Within SCAN, Hf on the Ta site (Hf_Ta) in ordered Ta0.5Nb0.5N in No. 44 (site fraction 1/9) (remark: doubtful: it includes the strain energy of another functional's geometry) is found to have an energy of substitution of -0.53 eV.
Within rev-vdW-DF2, Ag on the Pb site (Ag_Pb) in La4Pb3 in No. 220 (site fraction 1/12) is found to have an energy of substitution of 1.49 eV.
W on the Nb site (W_Nb) in A15 niobium-germanium in No. 223 (site fraction 1/24) was studied in r²SCAN+rVV10, where its energy of substitution equals 0.43 eV.
S substituting for N in wurtzite AlN in P63mc (1 in 24) was studied in DFT (LDA) (remark: doubtful: it includes the strain energy of another functional's geometry), where its energy of substitution equals 4.87 eV.